Calculated properties

compound  space group  system  functional  net Bader charge of lanthanum [e]  magnetic moment on the La atom [μ_B]  V_rel [Å³]  minimum La-Ir distance [Å]  minimum La-Si distance [Å]
IrSi  Pnma  La on Ir's site  DFT-r2SCAN  1.49  0  25.2  2.68  2.98